First-principles data

We ran HSE06 multiphonon capture (equal parabolas, linear coupling) plus radiative capture on Ga34In2N36 doped with arsenic and found that its base-10 logarithm of the hole capture coefficient is -6.44 cm³/s. When Al8Ga28N36 doped with carbon is calculated with HSE06 multiphonon capture (equal parabolas, linear coupling) plus radiative capture, the base-10 logarithm of the hole capture coefficient is -6.75 cm³/s. We ran HSE06 multiphonon capture (equal parabolas, linear coupling) plus radiative capture on the (Sr, O) pair in the Al5Ga31N36 host and found that its base-10 logarithm of the hole capture coefficient is -6.44 cm³/s.